Calculated properties

With DFT-LDA, we obtain for Ga2InAl5N8 (Cm) (remark: doubtful: it includes the strain energy of another functional's geometry) an energy of mixing from In3GaN4 and Al3GaN4 in the Pm structure of 23.19 meV/atom. With DFT-LDA, we obtain for GaIn2AlN4 (Pm) an energy of mixing from In3GaN4 and Al3GaN4 in the Pm structure of 73.11 meV/atom.